Computed values

hybrid DFT (HSE06) gives the (010) face of orthorhombic ordered In0.8Ga0.2P0.8As0.2 (Imm2) (slab thickness = 8.2 Å) a computed bandgap energy of 1.76 eV.

hybrid DFT (HSE06) predicts that monoclinic Ti4 W1 (P21/m) has a computed bandgap energy of 0.00 eV.